Task: estimate the PBEsol0 result for SiC2 [No. 164] (under biaxial strain of +1% in the (0001) plane, other dimensions fixed).
Answer: calculated smallest direct gap 3.840 eV

Q: What does HSE06@PBE give for InNbO2Te2 [No. 4] (+1% axial strain in the [001] direction)?
A: The calculated smallest direct gap is 1.093 eV.

Task: estimate the HSE06@PBE result for GeSi3O8 [C2] (-1% biaxial strain in the (001) plane).
Answer: calculated smallest direct gap 6.853 eV

Q: What does vdW-DF-cx give for Mg5S4Se [No. 160]?
A: The calculated smallest direct gap is 2.845 eV.